Calculated properties

compound, symmetry, case, method, remark, result
YbSn3, Pm-3m, "(111) surface, 10.7 Å film", GGA-PBEsol, -, electronic density of states near the Fermi level (within about 0.2 eV) 0.412 states/eV per atom
ordered Sc0.5Al0.5N, -, "thin (001)-oriented layer, approx. thickness: 8 Å, orientation: {100} (parent cubic basis), substitution: Ga for outermost Sc", r²SCAN, -, electron affinity (EA) 3.93 eV
Cu2RhSe4, P2/m, "(0 0 1) face, 5.7 Å thick", HSE, doubtful: it includes the strain energy of another functional's geometry, surface formation energy 0.47 J/m^2
ilmenite-type zinc metastannate, -, "(0001) face, 18.7 Å thick", MACE-MPA-0 (machine-learned potential), -, surface formation energy 0.47 J/m^2
PtPS, P213, -, GGA-PBEsol, -, cell volume per atom 16.2 Å3/atom
Zr6BiSb, Pm-3, "Bi_i (q = 0), 32-atom supercell, elemental reference states", HSE, doubtful: it includes the strain energy of another functional's geometry, energy of formation 2.13 eV
In2Se, P-3m1, "(10-11) surface, 8.9 Å film", r²SCAN, -, mean nearest-neighbour (NN) spacing 2.826 Å; slab thickness d between the centres of the outermost atoms 7.997 Å; shortest nearest-neighbor distance 2.802 Å
Nb8Au, I4/mmm, "(1 0 0) face, 4.8 Å thick", r²SCAN+SOC, -, work function 3.60 eV
Mg3Y2Au2, Cmmm, -, PET-OMat-S (machine-learned potential), -, cell volume per atom 24.3 Å3/atom
InCu3O2, Cmce, "(1 1 0) face, 9.2 Å thick", HSEsol, -, electron affinity (EA) 3.95 eV
HfWO5, Cc, "Nb_W, on 1 of 4 sublattice sites", r²SCAN, -, total spin moment ms of the cell 1 Bohr magnetons; maximum local spin moment 0.601 Bohr magnetons
Heusler ZrNi2Sn, -, "(1 1 0) face, 11.0 Å thick", r²SCAN, -, mean nearest-neighbour (NN) spacing 2.638 Å; slab thickness d between the centres of the outermost atoms 9.090 Å; shortest nearest-neighbor distance 2.583 Å